Computed values

| compound | symmetry | system | functional | remark | result |
|---|---|---|---|---|---|
| Bi₂SnBa₂(001) slab | Immm, no. 71 | slab thickness = 10.2 Å | r²SCAN+D3(BJ) | - | average DOS within approximately ±0.2 eV of the Fermi level 0.523 states/eV per atom |
| CuSc₂Y | - | (110) film, film thickness ~8 Å, plane indexed on the ordered lattice | HISS | - | average DOS within approximately ±0.2 eV of the Fermi level 0.795 states/eV per atom |
| MgCaBa₆(100) slab | I4/mmm, no. 139 | slab thickness = 9.5 Å | HSE12s | - | average DOS within approximately ±0.2 eV of the Fermi level 1.425 states/eV per atom |
| VMnRuCo | F-43m | (110) surface, 4.1 Å film | PBEsol+SOC | doubtful | average DOS within approximately ±0.2 eV of the Fermi level 1.356 states/eV per atom; highest spin moment of any atom 3.613 μ_B; maximum on-site orbital magnetic moment (absolute value) 0.051 μ_B |
| Cu₂PdHf₂(100) slab | P4/mbm, no. 127 | slab thickness = 3.4 Å | r²SCAN+D3(BJ)-ATM | doubtful | average DOS within approximately ±0.2 eV of the Fermi level 0.913 states/eV per atom |
| Al₄PdSi(110) slab | I4₁/amd, no. 141 | slab thickness = 4.2 Å | DFT-PBEsol | - | average DOS within approximately ±0.2 eV of the Fermi level 0.421 states/eV per atom |
| ZrHf₄C₂N₃(110) slab | I4mm, no. 107 | slab thickness = 4.6 Å | HISS | - | average DOS within approximately ±0.2 eV of the Fermi level 0.319 states/eV per atom |
| CaCuBi | P4/nmm | - | DFT-r2SCAN | - | average DOS within approximately ±0.2 eV of the Fermi level 0.102 states/eV per atom; VRH shear modulus G 25.98 GPa; Hill Young's modulus EH 66.39 GPa; stiffness matrix element C11 92.84 GPa; stiffness matrix element C12 20.98 GPa; stiffness matrix element C13 34.87 GPa |